gas-phase abstraction Ru(C2H5)Cp(CO)2 + Br → Ru(CH3CH)Cp(CO)2 + HBr by PBE0-D3(BJ)//ωB97X-D3(BJ) (remark: the same calculation in ωB97M-V missed its lab check on transition metals' reaction enthalpies) => ΔH of reaction at 298 K 30.7 kJ mol⁻¹
gas-phase proton-transfer reaction TiH3Br + H2 → TiH4 + HBr by r2SCAN-D4//ωB97X-D3(BJ) (remark: the same calculation in ωB97M-V missed its lab check on transition metals' reaction enthalpies) => ΔH of reaction at 298 K 213.1 kJ mol⁻¹